Computed values

SnCo8 (I4/mmm), element: Sn by r2SCAN, calibrated => isomer shift δ(¹¹⁹Sn) 1.39 mm/s